formula  space group  system  theory  remark  result
ZnIn2Se4  P-42m  +2% biaxial strain in the (001) plane  HISS  without LO-TO splitting  highest zone-center phonon 215 cm-1
Hf2PdPt3Au2  C222  -  r2SCAN+SOC  -  density of states within about 0.4 eV of the Fermi level 0.282 states/eV per atom
AgAl2S3I  Cm  -  DFT-r2SCAN  -  volume 25 Å³/atom
Zn6HgSe3Te4  R3m  using the Cd6HgSe3Te4 cell parameters  DFT-HSE06  -  computed band gap 0.3 eV
Ti2Pt2S3Se5  Pm  +0.75% uniaxial strain parallel to [001]  PBEsol+DMFT  -  largest lasting moment of a d shell in the paramagnet 0.060 μB; largest instantaneous moment of a d shell 1.456 μB; mass enhancement of the quasiparticles 1.073
GeBi2Se4  R-3m  at 1.5 gigapascals  DFT (LDA)  without LO-TO splitting  highest zone-center phonon 190 cm-1
tribarium silicate (Ba3SiO5)  I4/mcm  -  DFT-HSE06  doubtful: it includes the strain energy of another functional's geometry  formation energy -3.0 eV/atom
LuOsSi3  I4mm  using the LaOsSi3 cell parameters  optPBE-vdW  -  computed band gap 0.0 eV
MgZn3Se4  P-43m  -  rVV10  -  hole mass (harmonic mean over directions) 0.262 m_e
ZnCd2O3  Cc  -  SCAN+rVV10  doubtful: the gap is so narrow that the bands may be crossed or inverted  computed smallest direct gap 0.106 eV
In2Ga3AlP6  P3m1  -  DFT-PBEsol  doubtful  mean electronic relative permittivity 10.22; mean lattice thermal conductivity at 300 K 32.44 W/(m K); lattice thermal conductivity across the c axis at 300 K 38.16 W/(m K); lattice thermal conductivity along the c axis at 300 K 21.00 W/(m K); mean lattice thermal conductivity at 300 K with a single isotope of each element 33.20 W/(m K); long-wavelength refractive index (mean over directions) 3.197
WRu3Si4  R3  -  DFT-HSE06  -  density of states within about 0.2 eV of the Fermi level 0.324 states/eV per atom; shear modulus (Hill average) 111.8 GPa; Young's modulus (Hill average) 290.2 GPa; elastic constant C11 424.2 GPa; elastic constant C12 154.7 GPa; elastic constant C13 127.1 GPa
monoclinic wolframite scandium niobate  -  -  DFT-PBEsol  -  static dielectric constant 27
RaAuSF  P4/nmm  -  HISS  -  computed smallest direct gap 1.632 eV; hole mass (harmonic mean over directions) 0.768 m_e
CdZn3SeTe3  Amm2  -  Stillinger-Weber (force field)  -  volume 28 Å³/atom
Zr2Pt2GeSn  R3m  -  DFT-PBEsol  -  computed band gap 1.1 eV